Calculated properties

Within HSE06-D3(BJ) on r2SCAN+rVV10 geometries, a bilayer of PtSSe (Se-Pt-S from the bottom) on GaS in AbbA AbC stacking (bottom-up stacking notation, uppercase anions, strained into a commensurate 1×1 cell) (remark: not checked against measurements) is found to have an electrostatic potential step (vacuum above minus below) of -815.1 mV.